low-cristobalite SiO2(101) (single-silanol coverage: 4.9 nm⁻²), band of the Hf-O stretch of OH bonded to Hf (one mode per cell) at the reacting site after the step Hf-O-H* + ZnEt2 → Hf-O-ZnEt* + C2H6 (earlier: HfCl4 binds at O-H and loses Cl as HCl, then H2O replaces the grafted group's Cl with OH, releasing HCl (three times)), in-plane cell area of 1.6 nm² | GGA-PBEsol (remark: not checked against measurements; another conformer than in r2SCAN+rVV10; the product may have lower forms; less sure, as it couples to atoms that were held; rough, from few k-points) | infrared intensity per cell, sum of the two in-plane polarizations 100 km/mol
otherwise hydrogen-saturated 2×1 silicon (001) surface, band of the twist of GeH2 bonded to two Ge (one mode per cell) at the reacting site after the step Ge2H6(g) → Ge2H5* + H* (at the two atoms of one dimer (bare Ge and bare Ge)), in-plane cell area of 2.4 nm² | GGA-PBEsol (remark: not checked against measurements; the product may have lower forms) | IR band intensity per simulation cell (electric field along the surface normal) 4.0 km/mol
hydroxylated (001) surface of monoclinic HfO2 with 7.6 bridging OH groups per nm², band of the skeletal bend at Hf bonded to six O (mixed with the Mo-O stretch of O bonded to two Hf and Mo; skeletal bend at Mo bonded to Cl and five O; one mode per cell) at the reacting site before the step O-H* + O-MoO2Cl* → (O)2MoO2* + HCl (earlier: MoO2Cl2 binds at O-H and loses Cl as HCl), in-plane cell area of 1.1 nm² | GGA-PBEsol (remark: not checked against measurements; less sure, as it couples to atoms that were held) | IR band intensity per simulation cell (electric field along the surface normal) 18 km/mol
amorphous InGaZnO4 with 6.9 OH per nm², band of the bend of OH bonded to two Zn (mixed with the bend of OH bonded to Ga; the higher in wavenumber of 2 such; one mode per cell) at the reacting site after the step O-HfCl3* + H2O → O-HfCl2(OH)* + HCl (earlier: HfCl4 binds at O-H and loses Cl as HCl), 1.2 nm² cell | GGA-PBEsol (remark: not checked against measurements; one small patch, and a learned potential made the glass; other bonds also changed, which the equation doesn't show; the product may have lower forms; rough, from few k-points) | infrared intensity per cell, sum of the two in-plane polarizations 82 km/mol
α-Al2O3(0001) surface without adsorbates, band of the umbrella of CH3 bonded to N (3 modes per cell) at the reacting site after the step SiMe2(NMe2)2 → SiMe2(NMe2)* + NMe2*, in-plane cell area of 1.4 nm² | r2SCAN+rVV10 (remark: not checked against measurements; other bonds also changed, which the equation doesn't show; the product may have lower forms) | IR band intensity per simulation cell (electric field along the surface normal) 0.5 km/mol
β-Si3N4(0001) with 6.0 NH2 and 6.0 NH per nm², band of the wag of NH2 bonded to Hf (2 modes per cell) at the reacting site before the step N-H* + N-Hf(NH2)3* → (N)2Hf(NH2)2* + NH3 (earlier: HfCl4 binds at N-H and loses Cl as HCl, then NH3 replaces the grafted group's Cl with NH2, releasing HCl (three times)), 1.5 nm² cell | r2SCAN+rVV10 (remark: not checked against measurements; less sure, as it couples to atoms that were held) | IR band intensity per simulation cell (electric field along the surface normal) 16 km/mol
clean, 2×1-reconstructed (001) face of germanium, band of the Ge-B stretch of BH2 bonded to two Ge (mixed with the skeletal bend at GeH bonded to B and two Ge; the higher in wavenumber of 2 such; one mode per cell) at the reacting site after the step BH3(g) → BH2* + H* (at the two atoms of one dimer (bare Ge and bare Ge)), in-plane cell area of 2.6 nm² | GGA-PBEsol (remark: not checked against measurements; other bonds also changed, which the equation doesn't show; the product may have lower forms) | IR band intensity per simulation cell (electric field along the surface normal) 0.9 km/mol
AlN(10-10) surface with each top-layer Al capped by one OH and each top-layer N by one H, band of the bend of OH bonded to Al (mixed with the Al-O stretch of OH bonded to Al; the higher in wavenumber of 2 such; one mode per cell) at the reacting site after the step O-H* + MoO2Cl2 → O-MoO2Cl* + HCl, in-plane cell area of 0.9 nm² | rev-vdW-DF2 (remark: not checked against measurements; the product may have lower forms) | IR band intensity per simulation cell (electric field along the surface normal) 2.4 km/mol
pristine Mo(110), band of the C-O stretch of O bonded to C and three Mo (one mode per cell) at the reacting site after the step W(CO)6 → W(CO)5* + CO*, in-plane cell area of 1.1 nm² | GGA-PBEsol (remark: not checked against measurements; the product may have lower forms) | IR band intensity per simulation cell (electric field along the surface normal) 0.2 km/mol
bare Ru(0001), band of the up-and-down vibration of H bonded to three Ru (the higher in wavenumber of 2 such; 3 modes per cell) at the reacting site after the step SiH2* → SiH* + H* (earlier: SiH4 dissociates at its bond to H, then the fragment gives H to the face), 1.0 nm² cell | GGA-PBEsol (remark: not checked against measurements; one H had left the Si atom beforehand, which the equation doesn't show; the product may have lower forms) | IR band intensity per simulation cell (electric field along the surface normal) 0.6 km/mol